compound, symmetry, system, theory, remark, result
Ni2 Sr1 Ti1 Zn1, Amm2, ε_biax = -2% in the (001) plane, PET-OMat-S (machine-learned potential), -, strain energy E_s 3.396 meV atom⁻¹; half-trace of the in-plane stress tensor (compression negative) -1.509 GPa
O4 Si1 Sn1, P21/c, ε_biax = -2.4% in the (001) plane, rigid-ion Morse (force field), -, strain energy E_s 18.55 meV atom⁻¹; half-trace of the in-plane stress tensor (compression negative) -12.83 GPa
wurtzite CdSe, P63mc, +1.6% biaxial strain in the (11-20) plane, PBE+D3(BJ), -, strain energy E_s 3.086 meV atom⁻¹; half-trace of the in-plane stress tensor (compression negative) 1.088 GPa
Mo3 S8 W1, -, "2D sheet, ε_xx = +4.5%, other strain components zero, x ∥ shortest lattice vector", PET-MAD-S 1.6 (machine-learned potential), -, strain energy E_s 23.83 meV atom⁻¹; 2D uniaxial stress σ (positive in tension) 5.465 N/m
Zn6WTeN8, Pm, +2.4% uniaxial strain along [001], PBEsol, -, strain energy E_s 3.912 meV atom⁻¹; uniaxial stress σ (positive in tension) 4.379 GPa
Al3 C3 Sc1, P63/mmc, "ε_biax = +2.25% in the (0001) plane, all other strains zero", PET-OMAD-S (machine-learned potential), -, strain energy E_s 15.99 meV atom⁻¹; half-trace of the in-plane stress tensor (compression negative) 9.316 GPa
YAH (yttrium monoaluminate), -, -2.4% axial strain in the [1-100] direction, MACE-MPA-0+D3(BJ) (machine-learned potential), -, strain energy E_s 3.277 meV atom⁻¹; uniaxial stress σ (positive in tension) -3.668 GPa
CsSc3Au2Te6, C2/m, -0.75% uniaxial strain along [010], SevenNet-0 (machine-learned potential), -, strain energy E_s 0.195 meV atom⁻¹; uniaxial stress σ (positive in tension) -0.255 GPa
Al1 In1 O3, Cc, "ε = +3% along [010], all other strain components zero", PBE, -, strain energy E_s 5.382 meV atom⁻¹; uniaxial stress σ (positive in tension) 3.926 GPa
Tl2ClI, Amm2, -4.5% uniaxial strain along [100], LDA, -, strain energy E_s 2.966 meV atom⁻¹; uniaxial stress σ (positive in tension) -0.664 GPa
Al1 Ga4 In1 P6, R3, ε_biax = +2% in the (0001) plane, r²SCAN+D3(BJ), -, strain energy E_s 9.892 meV atom⁻¹; half-trace of the in-plane stress tensor (compression negative) 3.709 GPa
argutite (germanium(IV) oxide), -, ε_biax = -1% in the (001) plane, PBEsol, -, strain energy E_s 2.243 meV atom⁻¹; half-trace of the in-plane stress tensor (compression negative) -3.755 GPa
C7 Hf5 Zr2, I4/mmm, ε_biax = -1% in the (001) plane, PET-OMAD-S (machine-learned potential), -, strain energy E_s 4.329 meV atom⁻¹; half-trace of the in-plane stress tensor (compression negative) -5.752 GPa
Ba2 O9 Sn1 Sr1 Zr2, P3m1, ε_biax = -2% in the (0001) plane, MACE-MPA-0 (machine-learned potential), -, strain energy E_s 10.40 meV atom⁻¹; half-trace of the in-plane stress tensor (compression negative) -5.697 GPa
C1 Ge3 Pb1 Si3, Pmm2, "ε_biax = +2% in the (100) plane, all other strains zero", PET-OMAD-S (machine-learned potential), -, strain energy E_s 8.276 meV atom⁻¹; half-trace of the in-plane stress tensor (compression negative) 3.224 GPa
Al3 O6 Y1, R3, -1.2% axial strain in the [0001] direction, LDA, -, strain energy E_s 1.242 meV atom⁻¹; uniaxial stress σ (positive in tension) -3.547 GPa
Au3 In5 Sb1 Sn3, Amm2, ε_biax = +1.5% in the (001) plane, MACE-MPA-0 (machine-learned potential), -, strain energy E_s 1.922 meV atom⁻¹; half-trace of the in-plane stress tensor (compression negative) 0.741 GPa
Al7 Cu2 Ru5, P4/mmm, ε_biax = +0.8% in the (001) plane, PET-OMat-S (machine-learned potential), -, strain energy E_s 1.556 meV atom⁻¹; half-trace of the in-plane stress tensor (compression negative) 2.311 GPa
ZrVSe4, Pc, -1.2% biaxial strain in the (001) plane, SevenNet-0 (machine-learned potential), -, strain energy E_s 2.221 meV atom⁻¹; half-trace of the in-plane stress tensor (compression negative) -1.343 GPa
Co1 Hf1 W1, Fmmm, ε_biax = -1.5% in the (100) plane, PBEsol, doubtful, strain energy E_s 9.187 meV atom⁻¹
Cd1 Mn1 O6 Ti2, R3, shear strain of +3.6% between the [11-20] and [0001] directions, SevenNet-0 (machine-learned potential), -, strain energy E_s 1.597 meV atom⁻¹; τ_shear 1.219 GPa
As1 H1 Sr2, P4/mmm, ε_biax = -1% in the (001) plane, PET-OMAD-S (machine-learned potential), -, strain energy E_s 1.704 meV atom⁻¹; half-trace of the in-plane stress tensor (compression negative) -1.077 GPa
Cd2SO, P4/mmm, -1% biaxial strain in the (110) plane, PBE, -, strain energy E_s 1.945 meV atom⁻¹; half-trace of the in-plane stress tensor (compression negative) -1.812 GPa
Ge4 Ni1 Pt1 Ru2, Pm, "ε = +2% along [100], all other strain components zero", MACE-MPA-0 (machine-learned potential), -, strain energy E_s 4.085 meV atom⁻¹; uniaxial stress σ (positive in tension) 4.166 GPa
stannous selenide, -, "2D sheet, +2% in-plane biaxial strain", PW91, -, strain energy E_s 4.826 meV atom⁻¹; mean normal membrane stress (tension positive) 0.871 N/m
K2PdC2, P-3m1, "-2.25% biaxial strain in the (10-10) plane, other dimensions held", PBE, -, strain energy E_s 12.91 meV atom⁻¹; half-trace of the in-plane stress tensor (compression negative) -3.946 GPa
Al1 Mg6 Sn1, P-6m2, "ε_biax = +2.25% in the (11-20) plane, all other strains zero", SevenNet-l3i5 (machine-learned potential), -, strain energy E_s 5.814 meV atom⁻¹; half-trace of the in-plane stress tensor (compression negative) 1.788 GPa
diamond (carbon), -, ε_biax = +0.5% in the (001) plane, PET-MAD-S 1.6 (machine-learned potential), -, strain energy E_s 0.871 meV atom⁻¹; half-trace of the in-plane stress tensor (compression negative) 5.145 GPa
C1 N3 Ti4, Cmmm, "ε = +1.6% along [001], all other strain components zero", GFN1-xTB (tight binding), -, strain energy E_s 3.131 meV atom⁻¹; uniaxial stress σ (positive in tension) 6.061 GPa
cubic barium zirconium oxide, -, +1% axial strain in the [111] direction, MACE-MPA-0 (machine-learned potential), -, strain energy E_s 0.924 meV atom⁻¹; uniaxial stress σ (positive in tension) 1.913 GPa
cadmium germanium nitride, P3m1, "ε_biax = +3% in the (0001) plane, all other strains zero", PET-OMat-S (machine-learned potential), -, strain energy E_s 17.20 meV atom⁻¹; half-trace of the in-plane stress tensor (compression negative) 6.191 GPa
Ge1 O4 Sn1, Pmn21, shear strain of +1.12% between the [001] and [100] directions, PBE, -, strain energy E_s 0.401 meV atom⁻¹; τ_shear 1.026 GPa